| compound | system | method | remark | result |
|---|---|---|---|---|
| a-HfO₂ with 6.7 F/nm² | reaction MoO2Cl2 → MoO2Cl* + Cl*, 1.19 nm² supercell | r2SCAN+rVV10 | one patch of a glass that a learned potential made; the slab has a lower form | d_TS(Mo–Cl) of the bond cleaved in the reaction 2.33 Å; lower limit on the imaginary-mode wavenumber at the TS 125 1/cm |
| Ru(0001)-(2×2)-O (0.25 ML, hcp sites) | MoCl5 adsorbed on a full inhibitor layer of aniline (bound by aniline → C6H6N* + ½ H2; 4.0 per nm²), less one molecule per cell,, 1.76 nm² surface unit cell, gas-phase pressure of 10 Pa | transition-state theory on optB88-vdW//r2SCAN+rVV10 | not checked against measurements; with estimated vibrations | log10 of the equilibrium fractional coverage of the molecular (non-dissociated) precursor state at 400 °C, ignoring its reactions 0.0 |
| bare W(110) | reaction Ta(NMe2)5 → Ta(NMe2)4* + NMe2* (Ta(NMe2)5 = pentakis(dimethylamido)tantalum) at a full inhibitor layer of aniline (bound by aniline → C6H6N* + ½ H2; 2.7 per nm²), less one molecule per cell,, 1.48 nm² cell | r2SCAN+rVV10 | - | reacting Ta···N separation at the transition state 3.08 Å; reacting N···W separation at the transition state 2.25 Å |
| a-SiO₂ slab with 4.1 surface OH per nm² | reaction O-H* + Cu(dmap)2 → O-Cu(dmap)* + Hdmap (Cu(dmap)2 = bis(1-dimethylamino-2-propoxo)copper), 1.45 nm² surface unit cell, gas-phase pressure of 10 Pa | transition-state theory on optB88-vdW//r2SCAN+rVV10 | r2SCAN+rVV10 missed its lab check on sticking probabilities; no saddle was found; one patch of a glass that a learned potential made; the slab has a lower form | log10 of the reactive sticking probability at 250 °C 0.0 |